Computed values

Task: estimate the r²SCAN on HSE06 geometries result for Zn on Zr's site in monoclinic ZrO2 (space group P21/c) (charge -1, spin 1/2, about C1 symmetry, nucleus: Zr with 7 O at 2.02 to 2.33 Å, 4.67 Å from the atom with the most spin) (remark: this charge is never the stable one; the isotropic part lacks core polarization; in a test radical the isotropic part was over 25% off the all-electron value).
Answer: b(⁹¹Zr) (axial hf coupling, A∥ = a + 2b) -1.43 MHz